PET-MAD-S 1.6 (machine-learned potential) predicts that CuAl2-type In2Ag ([001] axis strained uniaxially by +0.75%) has an elastic strain energy of 0.212 meV per atom and a uniaxial stress (tension positive) of 0.397 GPa.
MACE-MPA-0 (machine-learned potential) gives AlZnCo2Rh2Ti2 (P-4m2, tetragonal) an atomic volume of 13.4 A^3/atom.